Calculated properties

Within DFT (PBEsol), FePtPdNi (I-4m2) is found to have a formation energy of -0.12 eV per atom.
RbAuS2 (Cmcm) was studied in DFT (r2SCAN), where its formation energy equals -0.69 eV per atom.
CsScMnI6 (P312) was studied in DFT (PBEsol), where its formation energy equals -1.22 eV per atom.
Within MS0, NbTiF6 (Fm-3m, no. 225) (remark: doubtful) is found to have a formation energy of -3.09 eV per atom.